Compound & Symmetry & System & Functional & Remark & Result \\
\hline
Zr3IrCoNiAl3 & P3 & - & r2SCAN & - & density of states within about 0.4 eV of the Fermi level 0.511 states/eV per atom \\
alpha-TiCr$_{2}$ & - & - & SCAN+rVV10 & - & density of states within about 0.4 eV of the Fermi level 0.621 states/eV per atom \\
A15 Mo$_{3}$Si & Pm$\bar{3}$n, #223 & - & HSE12s & - & density of states within about 0.4 eV of the Fermi level 0.387 states/eV per atom \\
Ag1 La2 Pd4 Sb3 & C222, #21 & Sn incorporated on the Sb sublattice (5-fold site), 1-in-9 replacement & r2SCAN & - & density of states within about 0.4 eV of the Fermi level 0.411 states/eV per atom \\
6R-TaS2 & R3m & In substituting for Ta (site 1 of 2), 1 in 8 & HSE06 & - & density of states within about 0.4 eV of the Fermi level 0.343 states/eV per atom \\
In1 Ir2 Nb2 & P4/mbm, #127 & Sn incorporated on the In sublattice, 1-in-6 replacement & HSE06 & - & density of states within about 0.4 eV of the Fermi level 0.404 states/eV per atom \\
Ba2PtCuZn6 & R-3m & Ga substituting for Zn, 1 in 18 & HISS & - & density of states within about 0.4 eV of the Fermi level 0.426 states/eV per atom \\
Ni1 Sn5 Y3 & P31m, #157 & Al incorporated on the Sn sublattice (9-fold site), 1-in-15 replacement & PBEsol & - & density of states within about 0.4 eV of the Fermi level 0.590 states/eV per atom \\
TiTa6Nb2 & P-3m1 & Mn substituting for Nb, 1 in 8 & PBEsol & - & density of states within about 0.4 eV of the Fermi level 1.331 states/eV per atom \\
Ir4 Mg8 Sr1 & I4/mmm, #139 & neutral B interstitial, 52 atoms per supercell & HSE06 & doubtful: the cells may differ in a second way, such as a distortion that only some of them made, so their differences needn't come from the stated change & density of states within about 0.4 eV of the Fermi level 0.382 states/eV per atom \\
Bi1 In9 Sn2 & P4/mmm, #123 & neutral Sn on the In site (site 1 of 4), 24 atoms per supercell & r2SCAN & - & density of states within about 0.4 eV of the Fermi level 0.482 states/eV per atom \\
Ni4AuGa3 & P4/mmm & - & LDA & - & density of states within about 0.4 eV of the Fermi level 0.493 states/eV per atom \\
As1 Ba2 Pd6 Si1 & R$\bar{3}$m, #166 & neutral Pd monovacancy, 30 atoms per supercell & PBEsol & - & density of states within about 0.4 eV of the Fermi level 0.367 states/eV per atom \\
Fe2 Ni1 V1 & P4/mmm, #123 & neutral H interstitial, 32 atoms per supercell & PBEsol & doubtful & density of states within about 0.4 eV of the Fermi level 0.841 states/eV per atom; spin polarisation near the Fermi level -32.24 %; net spin moment of the cell 19.27 μB; largest spin moment on one atom 1.645 μB \\
cubic ReO$_{3}$ & - & N incorporated on the O sublattice, 8.33% N doping & HSE06 & - & density of states within about 0.4 eV of the Fermi level 0.161 states/eV per atom \\
Mn1 N1 & I4/mmm, #139 & S incorporated on the N sublattice, 1-in-16 replacement & r2SCAN & - & density of states within about 0.4 eV of the Fermi level 0.302 states/eV per atom; net spin moment of the cell 0.008 μB; largest spin moment on one atom 3.578 μB \\